Simulation summary

* YCoH6 (R-3m, No. 166): GAM formation energy 0.0 eV/atom
* ZnSbO2I (P21/m, No. 11): GGA-PBEsol density 5.665 g/cm³, mean distance to the nearest neighbour 2.135 Å, lattice constant a 6.943 Å, lattice constant b 4.081 Å, lattice constant c 7.175 Å, β of the conventional cell 93.90 °
* V4SiSnC2 (P-6m2), on the lattice of V4GaSnC2: PET-MAD-S 1.6 (machine-learned potential) lowest optical phonon at the zone centre (negative if imaginary) 90.67 cm⁻¹
* SrMgScPt2 (I-4m2, No. 119), on the lattice of SrMgTiPt2: r²SCAN+rVV10 density of states within about 0.2 eV of the Fermi level 0.435 states/eV per atom